{"compound": "Mg2 O3 Zn1", "space_group": "P-3m1", "system": "+3% biaxial strain in the (0001) plane", "method": "PET-OMat-S (machine-learned potential)", "volume [Å³/atom]": 10}
{"compound": "Al1 Nb1 O4", "space_group": "P-1", "method": "r2SCAN+D3(BJ)-ATM", "volume [Å³/atom]": 12}
{"compound": "Cr1 F5 Ga1", "space_group": "Immm", "method": "DFT-PBEsol", "volume [Å³/atom]": 13}
{"compound": "Cr1 N3 Nb1 Ti1", "space_group": "P3m1", "method": "DFT-r2SCAN", "density of states within about 0.4 eV of the Fermi level [states/eV per atom]": 0.355, "spin polarisation near the Fermi level [%]": -13.95, "largest spin moment on one atom [μB]": 2.578}